DFT-PBEsol run on SrTiO3-based perovskite alloy with 1 In on the Ti sublattice and 1 F on the O sublattice per 4 formula units, lowest arrangement found, stress-free, space group P1, pseudocubic axes a ≤ b ≤ c (remark: not checked against measurements; omits the quantum motion that keeps real SrTiO3 non-polar; includes local shifts around the defects) finished: avg. Ti polar shift ∥ a = 0.001 angstrom, mean Ti polar displacement ⟨ub⟩ = 0.078 angstrom, mean polar off-centring of titanium along the c axis = 0.012 angstrom
r2SCAN+rVV10 run on anatase TiO2 with 2 Lu for Ti and 1 O vacancy in 8 formula units, lowest arrangement found, stress-free, space group P1, the ideal anatase cell's axes a ≤ b (remark: not checked against measurements; the anatase cell is probably only metastable; the anatase cell is partly reconstructed; an anion lies between two sites, so this means little; includes local shifts around the defects) finished: avg. Ti polar shift ∥ a = 0.052 angstrom, mean Ti polar displacement ⟨ub⟩ = 0.002 angstrom, mean polar off-centring of titanium along the c axis = 0.049 angstrom, ionic contribution to the polarization based on formal charges = 13.9 μC/cm²
r2SCAN+rVV10 run on rutile-type TiO2 with 1 substitutional Be on the Ti sublattice and 1 vacancy on the O sublattice per 16-formula-unit cell, lowest arrangement found, stress-free, space group P1, the ideal rutile cell's axes a ≤ b (remark: not checked against measurements; the rutile cell is partly reconstructed; the rutile cell can't hold a distortion that may lower it; undoped rutile TiO2 comes out much too soft; includes local shifts around the defects) finished: avg. Ti polar shift ∥ a = 0.003 angstrom, mean Ti polar displacement ⟨ub⟩ = 0.006 angstrom, mean polar off-centring of titanium along the c axis = 0.040 angstrom
DFT (LDA) run on rutile TiO2 supercell (8 formula units) with 1 Al substituting for Ti and 1 F for O, lowest arrangement found, (110) film clamped to the lattice of MoO2, space group P1, the ideal rutile cell's axes a ≤ b (remark: not checked against measurements; undoped rutile TiO2 comes out much too soft; includes local shifts around the defects) finished: avg. Ti polar shift ∥ a = 0.030 angstrom, mean Ti polar displacement ⟨ub⟩ = 0.024 angstrom, mean polar off-centring of titanium along the c axis = 0.037 angstrom
DFT (LDA) run on perovskite SrTiO3 with 1 substitutional W_Ti and 1 V_Sr in 8 formula units, lowest arrangement found, stress-free, space group R3, pseudocubic axes a ≤ b ≤ c (remark: not checked against measurements; omits the quantum motion that keeps real SrTiO3 non-polar; includes local shifts around the defects) finished: avg. Ti polar shift ∥ a = 0.050 angstrom, mean Ti polar displacement ⟨ub⟩ = 0.050 angstrom, mean polar off-centring of titanium along the c axis = 0.050 angstrom
DFT (LDA) run on rutile-based superlattice of TiO2 and ZrO2 layered parallel to the (110) plane, 1 and 1 cation planes in turn, stress-free, space group Pc, the ideal rutile cell's axes a ≤ b (remark: not checked against measurements; undoped rutile TiO2 comes out much too soft) finished: avg. Ti polar shift ∥ a = 0.127 angstrom, mean Ti polar displacement ⟨ub⟩ = 0.127 angstrom, mean polar off-centring of titanium along the c axis = 0.098 angstrom
r2SCAN+rVV10 run on CaTiO3-based perovskite alloy with 1 Y on the Ti sublattice and 1 F on the O sublattice per 8 formula units, lowest arrangement found, stress-free, space group P1, pseudocubic axes a ≤ b ≤ c (remark: not checked against measurements; includes local shifts around the defects) finished: avg. Ti polar shift ∥ a = 0.061 angstrom, mean Ti polar displacement ⟨ub⟩ = 0.062 angstrom, mean polar off-centring of titanium along the c axis = 0.014 angstrom
r2SCAN+rVV10 run on anatase-type TiO2 containing 1 oxygen vacancy and 2 Ti-site Dy for every 16 formula units, lowest arrangement found, stress-free, space group P1, the ideal anatase cell's axes a ≤ b (remark: not checked against measurements; the anatase cell is probably only metastable; functionals disagree on whether it's polar; includes local shifts around the defects) finished: avg. Ti polar shift ∥ a = 0.007 angstrom, mean Ti polar displacement ⟨ub⟩ = 0.009 angstrom, mean polar off-centring of titanium along the c axis = 0.012 angstrom